{"compound": "tetragonal ordered CdTe0.5Se0.5", "space_group": "I-42d", "method": "r²SCAN", "density [g/cc]": 5.60, "energy above the lowest-energy combination of other phases [meV per atom]": 8}
{"compound": "hexagonal ReB", "space_group": "P-6m2", "method": "GGA-PBE", "density [g/cc]": 15.30, "cohesive energy (E_coh) [eV atom⁻¹]": 7.34, "density of states at the Fermi level [per eV per atom]": 0.28}
{"compound": "rock-salt nickel oxide", "method": "r²SCAN+U", "density [g/cc]": 6.78, "energy above the lowest-energy combination of other phases [meV per atom]": -140, "measured": "density = 6.8 g/cm³ (theoretical density)"}
{"compound": "cubic W6AlGe", "space_group": "Pm-3", "method": "GGA-PBE", "density [g/cc]": 16.01, "energy above the lowest-energy combination of other phases [meV per atom]": 64, "cohesive energy (E_coh) [eV atom⁻¹]": 7.16, "density of states at the Fermi level [per eV per atom]": 0.48}